Simulation summary

At the r2SCAN meta-GGA level, a (001) surface slab of Ir1 Rh2 (about 11 Å thick, with nickel in place of the outermost iridium) shows a density of states within about 0.2 eV of the Fermi energy of 1.415 states/eV per atom.
According to DFT-LDA, the (11-20) surface of Ti2Co2NiSi4 (P-3m1) (7.6 Å film) has a density of states within about 0.2 eV of the Fermi energy of 0.660 states/eV per atom.
According to HSE06 hybrid DFT, the (100) surface of Co3Ni (I4/mmm) (5.2 Å film) has a density of states within about 0.2 eV of the Fermi energy of 0.229 states/eV per atom, a spin polarisation in the vicinity of the Fermi level of 7.14 % and a maximum site-projected spin moment of 2.111 μ_B.
At the r2SCAN+SOC level, Ba1 Pd2 Sb2(100) surface (No. 129) (9.4 Å thick) shows a density of states within about 0.2 eV of the Fermi energy of 0.512 states/eV per atom.
According to HSE06 hybrid DFT, a (100) surface slab of Mn1 Pt2 Zr1 (about 8 Å thick, with cobalt in place of the outermost manganese) has a density of states within about 0.2 eV of the Fermi energy of 0.314 states/eV per atom, a spin polarisation in the vicinity of the Fermi level of -17.35 % and a maximum site-projected spin moment of 4.224 μ_B.
At the GGA-PBEsol level, Ge2 Pt1 Rh1(010) surface (No. 31) (11.1 Å thick) shows a density of states within about 0.2 eV of the Fermi energy of 0.545 states/eV per atom.
At the r2SCAN+SOC level, In1 Pt1 Zr1 (No. 216) shows a density of states within about 0.2 eV of the Fermi energy of 1.694 states/eV per atom and an average electron speed at the Fermi level of 1.553 10⁵ m/s.
At the r2SCAN+SOC level, the (001) surface of AgAl8 (I4/mmm) (8.0 Å film) shows a density of states within about 0.2 eV of the Fermi energy of 0.447 states/eV per atom.
According to HSE06 hybrid DFT, Co1 Ga4 Ir1 Sc2 (No. 38) has a density of states within about 0.2 eV of the Fermi energy of 0.499 states/eV per atom.
At the r2SCAN meta-GGA level, Zr3SnN (Cmcm) shows a density of states within about 0.2 eV of the Fermi energy of 0.420 states/eV per atom.
At the HSE06 hybrid DFT level, VW (P4/nmm) shows a density of states within about 0.2 eV of the Fermi energy of 0.751 states/eV per atom and an average electron speed at the Fermi level of 5.798 10⁵ m/s.
According to HSE12s, Mg1 Ru6 V5(001) surface (No. 71) (6.3 Å thick) has a density of states within about 0.2 eV of the Fermi energy of 0.683 states/eV per atom.
According to r2SCAN meta-GGA, FeCoNi2 (P-3m1) has a density of states within about 0.2 eV of the Fermi energy of 0.884 states/eV per atom, an average electron speed at the Fermi level of 3.349 10⁵ m/s, a spin polarisation in the vicinity of the Fermi level of -70.18 % and a maximum site-projected spin moment of 2.790 μ_B.
According to GGA-PBEsol, C2 Hf4 In1 Zn1(11-20) surface (No. 187) (8.2 Å thick) has a density of states within about 0.2 eV of the Fermi energy of 0.660 states/eV per atom.
According to DFT-LDA, Hf1 Rh1 Sc1 Zn1 (No. 99) has a density of states within about 0.2 eV of the Fermi energy of 0.763 states/eV per atom and an average electron speed at the Fermi level of 3.267 10⁵ m/s.
According to HISS, Fe4 Ni1 Pd4 (No. 139) has a density of states within about 0.2 eV of the Fermi energy of 0.222 states/eV per atom, a spin polarisation in the vicinity of the Fermi level of -1.29 % and a maximum site-projected spin moment of 3.402 μ_B.